| formula | space group | system | method | isomer shift against CaSnO3 or SnO2 (Sn) [mm/s] | quadrupole splitting (Sn) [mm/s] | field gradient Vzz (Sn) [×10²¹ V/m²] | field gradient's asymmetry (Sn) |
|---|---|---|---|---|---|---|---|
| La5Rh2Sn | I4/mcm | 119Sn Mössbauer spectrum | r2SCAN | 1.82 | 0.28 | -3.41 | 0.00 |